HSE06 hybrid DFT predicts that ScIn3Bi2O4 [Amm2] (remark: doubtful: the cell and its end members may not have kept one structure) has an energy relative to the composition-weighted average of Sc2BiO2 and In2BiO2 in their I4/mmm forms of 4.069 meV atom⁻¹.